Simulation summary

With rev-vdW-DF2//r2SCAN+rVV10, we obtain for the reaction NH2(surface) + HBr(g) → Br(surface) + NH3(g) on NH₂/NH-terminated β-Si₃N₄(101̄0) (4.5/4.5 per nm²) after swapping 4.5 NH₂ per nm² for Br (1.32 nm² surface cell) (remark: not checked against measurements) an average reaction energy from zero to this coverage of -0.02 eV and an incremental reaction energy, averaged from 3.0 per nm² up to this coverage of 0.08 eV.
Calculations on the reaction HF(g) → HF(surface, split or whole) on fluorinated MgO(111), with 13.1 bridging F per nm², after adsorbing 4.4 HF per nm² (0.92 nm² cell) with RPBE//r2SCAN+rVV10 (remark: not checked against measurements; a rebuilt layer, which a real surface needn't reach) yield an average reaction energy from zero to this coverage of -0.99 eV and an incremental reaction energy, averaged from 2.2 per nm² up to this coverage of -1.92 eV.
With HSE06//r2SCAN+rVV10, we obtain for the reaction F(g) → F(surface) on clean GaAs(110) surface after uptake of 17.7 F atoms/nm² (1.35 nm² surface cell) (remark: r2SCAN+rVV10 missed its lab check on metals; a rebuilt layer, which a real surface needn't reach) an average reaction energy from zero to this coverage of -4.03 eV.
Calculations on the reaction HCl(g) → HCl(surface, split or whole) on rearranged configuration of clean monoclinic ZrO₂(001) after HCl adsorption at 5.6 molecules/nm² (1.07 nm² surface cell) with rev-vdW-DF2//r2SCAN+rVV10 (remark: not checked against measurements; a rebuilt layer, which a real surface needn't reach) yield an average reaction energy from zero to this coverage of -1.49 eV and an incremental reaction energy, averaged from 2.8 per nm² up to this coverage of -1.07 eV.